crystal & symmetry & method & elastic stiffness constant C$_{44}$ [GPa] & isotropic Poisson ratio (VRH) & longitudinal wave velocity of the polycrystalline aggregate [km s⁻¹] & aggregate shear-wave velocity V$_{S}$ [km s⁻¹] & Debye temperature from elastic constants [K] \\
\hline
Mg$_{3}$Sc$_{4}$Ti & P4/mmm, No. 123 & PET-OMat-S (machine-learned potential) & 45.63 & 0.273 & 5.587 & 3.124 & 365.0 \\
Ta$_{2}$NbNi & P4/mmm, No. 123 & MACE-MPA-0 (machine-learned potential) & 34.95 & 0.398 & 4.452 & 1.836 & 243.3 \\
AgGa$_{3}$As$_{2}$Te$_{2}$ & P$\bar{4}$m2, No. 115 & PET-OMat-S (machine-learned potential) & 24.96 & 0.302 & 3.767 & 2.005 & 220.6 \\
Ti2PtIn & P4/mmm & SevenNet-l3i5 (machine-learned potential) & 54.75 & 0.400 & 4.264 & 1.742 & 226.2 \\
Ta$_{2}$CdC & P6$_{3}$/mmc, No. 194 & PET-MAD-S 1.6 (machine-learned potential) & 84.91 & 0.282 & 4.739 & 2.613 & 349.5 \\
BaRh$_{3}$Sn$_{2}$ & P6/mmm, No. 191 & SevenNet-0 (machine-learned potential) & 46.05 & 0.325 & 4.031 & 2.054 & 246.4 \\
Al$_{3}$Cu$_{3}$NbTa & P4mm, tetragonal & PET-OMAD-S (machine-learned potential) & 70.48 & 0.299 & 5.327 & 2.854 & 389.4 \\
W$_{2}$MoCr & Fm$\bar{3}$m, No. 225 & DFT (r2SCAN) & 123.1 & 0.292 & 5.790 & 3.140 & 425.1 \\